Computed values

According to r2SCAN meta-GGA, Cu2ZnSnS4 in Ama2 (+0.8% uniaxial strain along [100]) has a longest distance from S to its first shell of neighbours of 2.527 Å and a mean transverse strain of -0.279 %.
According to rVV10, C17H13F3O5S in P-1, No. 2 (under an applied pressure of 2 GPa) has a longest distance from S to its first shell of neighbours of 1.603 Å and a change in volume of -10.13 %.